Calculated properties

Within r2SCAN, Ti4AlC2Bi (P-6m2) is found to have a NN Ti–C separation of 2.13 Å, a NN Ti–Al separation of 2.90 Å and a NN Ti–Bi separation of 3.00 Å.
the Y-Zr compound YZr5 (Cm, monoclinic) was studied in r2SCAN, where its first-neighbor distance r(Zr–Zr) equals 3.14 Å and its NN Y–Zr separation equals 3.20 Å.
Within r2SCAN, CeRh2Si2 (I4/mmm) is found to have a NN Rh–Si separation of 2.41 Å and a NN Ce–Si separation of 3.15 Å.
V(PO4)Cl (C2/c) was studied in r²SCAN+U, where its NN P–O separation equals 1.51 Å, its NN V–O separation equals 1.83 Å and its NN V–Cl separation equals 2.38 Å.
Within r2SCAN, KCaHF2 (P4/mmm, tetragonal) is found to have a NN Ca–F separation of 2.21 Å, a NN Ca–H separation of 2.21 Å and a NN K–F separation of 3.12 Å.
Within r²SCAN+rVV10, La6Sb2As3Se (C2/m, monoclinic) is found to have a NN La–As separation of 3.06 Å, a NN La–Se separation of 3.17 Å and a NN La–Sb separation of 3.19 Å.
Within r2SCAN, BaNiAgP (barium nickel silver phosphide) (P4/nmm, tetragonal) is found to have a NN Ni–P separation of 2.25 Å, a first-neighbor distance r(Ag–Ag) of 2.77 Å and a NN Ba–P separation of 3.24 Å.
Within r2SCAN, Cs3Rb3Zn2O5 (cesium rubidium zinc oxide) (Cm, monoclinic) is found to have a NN Zn–O separation of 1.87 Å, a NN Cs–O separation of 2.80 Å and a NN Rb–O separation of 2.84 Å.
the Mg-Ti-Cu-Ga compound MgTiCu4Ga2 (P4/mmm, tetragonal) was studied in r2SCAN, where its NN Cu–Ga separation equals 2.57 Å, its NN Ti–Cu separation equals 2.57 Å and its NN Mg–Cu separation equals 2.62 Å.
Within r2SCAN, the Ho-Mn compound Ho6Mn23 (Fm-3m, cubic) is found to have a first-neighbor distance r(Mn–Mn) of 2.60 Å and a NN Ho–Mn separation of 3.10 Å.
CaZn2As2 (calcium zinc arsenide) (P-3m1, trigonal) was studied in r2SCAN, where its NN Zn–As separation equals 2.51 Å and its NN Ca–As separation equals 3.00 Å.
the Cu-Au-Al compound Cu3Au4Al (I4/mmm, tetragonal) was studied in r2SCAN, where its NN Au–Al separation equals 2.68 Å and its NN Cu–Au separation equals 2.68 Å.
Within r2SCAN, the Mo-Ir compound MoIr2 (Pnma, orthorhombic) is found to have a NN Mo–Ir separation of 2.69 Å.
Within r2SCAN, the Ba-Mg-Sn compound BaMg3Sn2 (C2/m, monoclinic) is found to have a NN Mg–Sn separation of 2.85 Å and a NN Ba–Sn separation of 3.65 Å.
Ca3PdGa2 (Pnma) was studied in r2SCAN, where its NN Pd–Ga separation equals 2.56 Å and its NN Ca–Pd separation equals 2.96 Å.
Ag2FeScO4 (silver iron scandium oxide) (P-3m1, trigonal) was studied in r²SCAN+U, where its NN Fe–O separation equals 2.06 Å, its NN Ag–O separation equals 2.08 Å and its NN Sc–O separation equals 2.09 Å.
Within r²SCAN+rVV10, LaSb3Se6 (P21/m) is found to have a NN Sb–Se separation of 2.61 Å and a NN La–Se separation of 3.03 Å.
RbSr2US5 (rubidium strontium uranium sulfide) (Immm, orthorhombic) was studied in r²SCAN+rVV10, where its NN U–S separation equals 2.55 Å, its NN Sr–S separation equals 2.91 Å and its NN Rb–S separation equals 3.70 Å.
Within r²SCAN+rVV10, LiHg2Br5 (P1) is found to have a NN Hg–Br separation of 2.44 Å and a NN Li–Br separation of 2.68 Å.
Within r²SCAN+rVV10, K2Se5S4 (P1, triclinic) is found to have a first-neighbor distance r(S–S) of 2.03 Å, a NN Se–S separation of 2.22 Å, a first-neighbor distance r(Se–Se) of 2.35 Å and a NN K–Se separation of 3.22 Å.
ZrTi2Ni2Pd2As4 (Pm) was studied in r2SCAN, where its NN Ni–As separation equals 2.31 Å, its NN Pd–As separation equals 2.44 Å, its NN Ti–As separation equals 2.49 Å and its NN Zr–As separation equals 2.70 Å.
β-TiCl3 was studied in r²SCAN+U+rVV10, where its NN Ti–Cl separation equals 2.43 Å.
Within r2SCAN, LiLuP4O12 (C2/c, monoclinic) is found to have a NN P–O separation of 1.49 Å, a NN Li–O separation of 1.97 Å and a NN Lu–O separation of 2.24 Å.
Within r²SCAN+rVV10, CsScInTe3 (cesium scandium indium telluride) (P21/m, monoclinic) is found to have a NN In–Te separation of 2.83 Å, a NN Sc–Te separation of 2.90 Å and a NN Cs–Te separation of 3.76 Å.